Calculated properties

4H-SiC [P63mc], Mo on Si's site, 4H polytype, quasi-cubic (k) Si site, charge +2 | hybrid DFT (HSE06) (remark: from a small supercell, whose images affect the defect strongly) | on-site force constant of Mo along the softest direction 29.9 eV/Å² | Mo self-force constant in the principal direction of intermediate stiffness 36.3 eV/Å² | largest eigenvalue of the on-site force-constant matrix of Mo 36.3 eV/Å²